Calculated properties

Calculations on Cu2Ni2Co3 (#12) with HSE06 yield a density of electronic states g(E) within roughly 0.2 eV on either side of the Fermi level of 0.254 states/eV per atom, a spin polarisation near the Fermi level of -24.43 % and a largest local magnetic moment (spin contribution) of 2.060 μB.

Calculations on AgCu3Zr2Ge4 (#21) with HLE17 yield a density of electronic states g(E) within roughly 0.2 eV on either side of the Fermi level of 0.401 states/eV per atom.

Calculations on NbTaPbBaO6 (#216) with HISS+SOC yield a density of electronic states g(E) within roughly 0.2 eV on either side of the Fermi level of 0.407 states/eV per atom.

Calculations on Co3N (#182) with PBEsol yield a density of electronic states g(E) within roughly 0.2 eV on either side of the Fermi level of 1.214 states/eV per atom, a spin polarisation near the Fermi level of -42.70 %, a largest local magnetic moment (spin contribution) of 0.842 μB, a magnetocrystalline anisotropy K per atom (K > 0 for an easy axis) of 0.065 meV/atom, a Ku of 1.130 MJ/m³ and an atomic orbital magnetic moment (most magnetic element) of 0.028 μB.

Calculations on AuAg (Pm-3m) with r2SCAN yield a density of electronic states g(E) within roughly 0.2 eV on either side of the Fermi level of 0.268 states/eV per atom, an average vF of 13.50 10⁵ m/s and an E − E(P21/m) of 41.39 meV/atom.

Calculations on Pt5PbP (P4/mmm) (-1.2% biaxial strain in the (110) plane) with r2SCAN yield a density of electronic states g(E) within roughly 0.2 eV on either side of the Fermi level of 0.347 states/eV per atom, a ΔE vs. the undeformed cell of 5.503 meV/atom and an average of the two in-plane principal stresses (tension taken as positive) of -4.488 GPa.

With HSE06, we obtain for GaCrVC (#164) a density of electronic states g(E) within roughly 0.2 eV on either side of the Fermi level of 0.271 states/eV per atom.

With rev-vdW-DF2, we obtain for Zr3S2Se2Te2 (#164) (ε_biax = +1% in the (0001) plane) a density of electronic states g(E) within roughly 0.2 eV on either side of the Fermi level of 0.224 states/eV per atom, a ΔE vs. the undeformed cell of 1.915 meV/atom and an average of the two in-plane principal stresses (tension taken as positive) of 1.197 GPa.